Simulation summary

[DFT (PBEsol)] CrIr3 (space group P6_3/mmc): density of states within about 0.2 eV of the Fermi level = 0.790 states/eV per atom, spin polarisation near the Fermi level = 20.30 %, largest spin moment on one atom = 0.546 μB
[BEEF-vdW] MoRuNi(010) surface (space group P2_1/m), slab thickness = 10.6 Å: density of states within about 0.2 eV of the Fermi level = 1.082 states/eV per atom
[HSE06 hybrid DFT] RuCo2Al3 (space group P4/mmm): density of states within about 0.2 eV of the Fermi level = 0.236 states/eV per atom
[HSE06 hybrid DFT] Au5CuBi4, film with its surfaces parallel to the (110) planes, with a thickness of about 12 Å: density of states within about 0.2 eV of the Fermi level = 0.423 states/eV per atom
[HSE06 hybrid DFT] NiCu, film with its surfaces parallel to the (001) planes, with a thickness of about 12 Å: density of states within about 0.2 eV of the Fermi level = 0.168 states/eV per atom, spin polarisation near the Fermi level = -3.06 %, largest spin moment on one atom = 0.953 μB
[DFT (PBEsol)] MnCo3 (space group I4/mmm) (remark: doubtful): density of states within about 0.2 eV of the Fermi level = 1.262 states/eV per atom, shear modulus (Hill average) = 155.3 GPa, Young's modulus (Hill average) = 372.7 GPa, elastic constant C11 = 338.4 GPa, elastic constant C12 = 135.7 GPa, elastic constant C13 = 145.1 GPa
[mTASK] Zr2Ni4GaSb (space group P-3m1), (10-10) surface, 10.7 Å film: density of states within about 0.2 eV of the Fermi level = 0.622 states/eV per atom
[HSE06 hybrid DFT] Pt2GeBi(010) surface (space group Pbcm), slab thickness = 7.3 Å: density of states within about 0.2 eV of the Fermi level = 0.258 states/eV per atom
[DFT (PBEsol)] WMoIrAg(010) surface (space group Pmm2), slab thickness = 20.2 Å: density of states within about 0.2 eV of the Fermi level = 0.764 states/eV per atom
[r2SCAN+rVV10+SOC] Rh5CuAl6(001) surface (space group Immm), slab thickness = 19.1 Å: density of states within about 0.2 eV of the Fermi level = 0.323 states/eV per atom
[DFT-LDA] LiNi2Si, film with its surfaces parallel to the (110) planes, with a thickness of about 10 Å: density of states within about 0.2 eV of the Fermi level = 0.542 states/eV per atom
[DFT (PBEsol)] Zr3Ga7(110) surface (space group C2/m), slab thickness = 7.7 Å: density of states within about 0.2 eV of the Fermi level = 0.418 states/eV per atom
[r2SCAN meta-GGA] Au2GaSn2 (space group Cmc21), (110) surface, 8.1 Å film: density of states within about 0.2 eV of the Fermi level = 0.368 states/eV per atom
[HSE06 hybrid DFT] TiCoPtGa(100) surface (space group I-4m2), slab thickness = 9.6 Å: density of states within about 0.2 eV of the Fermi level = 0.451 states/eV per atom
[HSE06 hybrid DFT] Mn2Rh6B(111) surface (space group Fm-3m), slab thickness = 8.9 Å: density of states within about 0.2 eV of the Fermi level = 0.469 states/eV per atom, spin polarisation near the Fermi level = 1.97 %, largest spin moment on one atom = 4.571 μB
[DFT (PBEsol)] Hf5In2, (100) film, about 13 Å thick ({211} on the underlying cubic axes), with Nb for the outermost Hf: density of states within about 0.2 eV of the Fermi level = 0.955 states/eV per atom
[TM] RuRh2Pt (space group I-4m2): density of states within about 0.2 eV of the Fermi level = 1.215 states/eV per atom, mean Fermi velocity = 4.393 10⁵ m/s
[r2SCAN meta-GGA] VRu3Ge2(101) surface (space group P4/mmm), slab thickness = 8.5 Å: density of states within about 0.2 eV of the Fermi level = 0.660 states/eV per atom, largest spin moment on one atom = 0.000 μB
[DFT (PBEsol)] YNb2B6, film with its surfaces parallel to the (10-10) planes, ~14 Å slab cut parallel to {11-20} of the hexagonal parent structure, with Cr occupying the outermost Nb sites: density of states within about 0.2 eV of the Fermi level = 0.372 states/eV per atom, spin polarisation near the Fermi level = -6.86 %, largest spin moment on one atom = 1.571 μB
[HSE06 hybrid DFT] SrNi4Sn2, film with its surfaces parallel to the (101) planes, with a thickness of about 8 Å: density of states within about 0.2 eV of the Fermi level = 0.397 states/eV per atom
[HISS] Mg5Au4Ge(101) surface (space group P4/mmm), slab thickness = 9.5 Å (remark: doubtful): density of states within about 0.2 eV of the Fermi level = 0.231 states/eV per atom
[DFT (PBEsol)] Mg4NbRh5 (space group P4/mmm): density of states within about 0.2 eV of the Fermi level = 0.521 states/eV per atom, shear modulus (Hill average) = 62.75 GPa, Young's modulus (Hill average) = 163.0 GPa, elastic constant C11 = 189.6 GPa, elastic constant C12 = 110.9 GPa, elastic constant C13 = 104.0 GPa
[r2SCAN+D3(BJ)] Pt3TaTeSe7 (space group Pm), sheet, 2 layers: density of states within about 0.2 eV of the Fermi level = 0.378 states/eV per atom
[DFT (PBEsol)] Au7Ag2In2(110) surface (space group C2/m), slab thickness = 18.6 Å: density of states within about 0.2 eV of the Fermi level = 0.310 states/eV per atom